Computed values

NbFeSb half-Heusler was studied in HSE06 hybrid DFT, where its ion-clamped dielectric constant equals 19.9, its RI equals 4.46, its n_max − n_min equals 0.000, its normal-incidence reflectivity from ε∞ equals 0.401 and its electronic polarizability equals 10.7 Å³ per formula unit.
CuNi2(PO4)2 [P21/c] was studied in r²SCAN+U and HSE06, where its ion-clamped dielectric constant equals 3.20, its ionic dielectric constant ε_ion equals 3.37, its RI equals 1.79, its n_max − n_min equals 0.072, its normal-incidence reflectivity from ε∞ equals 0.080 and its electronic polarizability equals 14.3 Å³ per formula unit.
rhombohedral LaGaO₃ was studied in r2SCAN meta-GGA, where its ion-clamped dielectric constant equals 4.65, its ionic dielectric constant ε_ion equals 26.1, its RI equals 2.16, its n_max − n_min equals 0.052, its normal-incidence reflectivity from ε∞ equals 0.134 and its electronic polarizability equals 7.72 Å³ per formula unit.
Within r²SCAN+U and HSE06, LiCoF₄ [P2₁/c] is found to have an ion-clamped dielectric constant of 2.50, an ionic dielectric constant ε_ion of 5.46, a RI of 1.58, a n_max − n_min of 0.028, a normal-incidence reflectivity from ε∞ of 0.051 and an electronic polarizability of 5.09 Å³ per formula unit.
HgF2 [Fm-3m] was studied in HSE06 hybrid DFT, where its ion-clamped dielectric constant equals 3.03, its RI equals 1.74, its n_max − n_min equals 0.000, its normal-incidence reflectivity from ε∞ equals 0.073 and its electronic polarizability equals 4.11 Å³ per formula unit.
AgAuF6 [R-3] was studied in HSE06 hybrid DFT, where its ion-clamped dielectric constant equals 7.29, its RI equals 2.70, its n_max − n_min equals 0.093, its normal-incidence reflectivity from ε∞ equals 0.211 and its electronic polarizability equals 21.8 Å³ per formula unit.
Within HSE06 hybrid DFT, Dy₂OS₂ [Pnma] is found to have an ion-clamped dielectric constant of 5.36, a RI of 2.31, a n_max − n_min of 0.140, a normal-incidence reflectivity from ε∞ of 0.157 and an electronic polarizability of 14.0 Å³ per formula unit.
Within HSE06 hybrid DFT, SrLaScO₄ [Cmc2₁] is found to have an ion-clamped dielectric constant of 3.95, a RI of 1.99, a n_max − n_min of 0.037, a normal-incidence reflectivity from ε∞ of 0.109 and an electronic polarizability of 12.2 Å³ per formula unit.
infinite-layer SrCuO₂ was studied in HSE06 hybrid DFT, where its ion-clamped dielectric constant equals 4.94, its RI equals 2.22, its n_max − n_min equals 0.455, its normal-incidence reflectivity from ε∞ equals 0.144 and its electronic polarizability equals 7.13 Å³ per formula unit.
Within r2SCAN meta-GGA, HgZnS2 [Cm] is found to have an ion-clamped dielectric constant of 7.09, an ionic dielectric constant ε_ion of 7.30, a RI of 2.66, a n_max − n_min of 0.052, a normal-incidence reflectivity from ε∞ of 0.206 and an electronic polarizability of 14.4 Å³ per formula unit.
Ag₂Nb₄O₁₁ [Cc] was studied in HSE06 hybrid DFT, where its ion-clamped dielectric constant equals 5.45, its RI equals 2.34, its n_max − n_min equals 0.102, its normal-incidence reflectivity from ε∞ equals 0.160 and its electronic polarizability equals 29.7 Å³ per formula unit.
zircon-type SmAsO₄ was studied in HSE06 hybrid DFT, where its ion-clamped dielectric constant equals 3.21, its RI equals 1.79, its n_max − n_min equals 0.108, its normal-incidence reflectivity from ε∞ equals 0.081 and its electronic polarizability equals 8.40 Å³ per formula unit.